Calculated properties

crystal  system  theory  remark  result
polar orthorhombic (Pca21) HfO2 with Y on 3.12% of the cation sites, Gd on 3.12% of the cation sites and compensating vacancies on 1.56% of the O sites  stress-free, one quasi-random Hf30YGdO63 cell, single domain, axis 1 the long one and 3 along the polarization as counted from fluorite  LDA  not checked against measurements  piezoelectric constant e33 -1.45 C/m²; piezoelectric constant e31 -1.06 C/m²; piezoelectric constant e32 -1.35 C/m²; piezoelectric constant e15 -0.12 C/m²; piezoelectric constant e24 0.67 C/m²
Pca2₁ HfO2 with In on 12.5% and Ta on 12.5% of the cation sites  fully relaxed, one Hf24In4Ta4O64 special quasirandom structure (SQS), single-domain, x_1 along the long axis and x_3 along P, with P referenced to fluorite  r²SCAN+rVV10  not checked against measurements  piezoelectric constant e33 -1.53 C/m²; piezoelectric constant e31 -2.16 C/m²; piezoelectric constant e32 -1.50 C/m²; piezoelectric constant e15 -0.32 C/m²; piezoelectric constant e24 0.61 C/m²
wurtzite GaN with Sb on 8.33% of the cation sites  stress-free, one quasi-random Ga44Sb4N48 cell, single domain  LDA  not checked against measurements  piezoelectric constant e33 0.12 C/m²; piezoelectric constant e31 -0.01 C/m²; piezoelectric constant e15 -0.29 C/m²; piezoelectric constant e31,f of a clamped film -0.05 C/m²
polar orthorhombic (Pca21) ZrO2 with Ga on 12.5% of the cation sites and F on 6.25% of the anion sites  stress-free, one quasi-random Zr28Ga4O60F4 cell, single domain, axis 1 the long one and 3 along the polarization as counted from fluorite  r²SCAN  not checked against measurements; functionals disagree widely  piezoelectric constant e33 -1.39 C/m²
Mg and Si co-doped wurtzite AlN (16.7% and 16.7% of cation sites, respectively)  (0001) growth plane, -1% biaxial strain, one quasi-random Al32Mg8Si8N48 simulation cell, free of domain walls  PBEsol  not checked against measurements  piezoelectric constant e33 1.32 C/m²; piezoelectric constant e31 -0.67 C/m²; piezoelectric constant e15 -0.41 C/m²; piezoelectric constant e31,f of a clamped film -1.07 C/m²
B and Y co-doped wurtzite AlN (12.5% and 12.5% of cation sites, respectively)  single-domain, fully relaxed Al36B6Y6N48 supercell, one special quasi-random structure  LDA  not checked against measurements  piezoelectric constant e33 2.02 C/m²; piezoelectric constant e31 -0.62 C/m²; piezoelectric constant e15 -0.44 C/m²; piezoelectric constant e31,f of a clamped film -1.56 C/m²
wurtzite AlN alloyed with La at 25% of the cation sites  single-domain, fully relaxed Al36La12N48 supercell, one special quasi-random structure  r²SCAN+rVV10  not checked against measurements  piezoelectric constant e33 1.11 C/m²; piezoelectric constant e31 -0.70 C/m²; piezoelectric constant e15 -0.62 C/m²; piezoelectric constant e31,f of a clamped film -1.10 C/m²
wurtzite Al0.75Sc0.25N doped with Be on 18.8% of cation sites and charge-compensated by vacancies on 6.25% of the N sites  single-domain, fully relaxed Al27Sc12Be9N45 supercell, one special quasi-random structure  r²SCAN+rVV10  not checked against measurements  piezoelectric constant e33 2.55 C/m²; piezoelectric constant e31 -0.62 C/m²; piezoelectric constant e15 -0.11 C/m²; piezoelectric constant e31,f of a clamped film -2.34 C/m²